DFT results

Calculations on PtPd3Ni4 [I4/mmm] with v2-sregTM yield a magnetic moment of 0.56 μB/atom.
Calculations on NaCd2InSe4 [I-42m] with HSE06 hybrid DFT yield a calculated energy band gap of 1.89 eV.